Computed values

Within hybrid DFT (HSE06), Hf substituting for Sc in scandium aluminate perovskite in Pnma, #62 (dopant: Hf, 25%) is found to have a calculated maximum gap around the Fermi energy of 6.145 eV and a calculated ε(lowest unoccupied) − ε(highest occupied) of 0.000 eV.

Within GFN1-xTB (tight binding), Ge9 Si2 Sn1 in Cm, #8 is found to have a mixing energy relative to Ge3Si and Ge3Sn in the Cm structure of -7.501 meV per atom.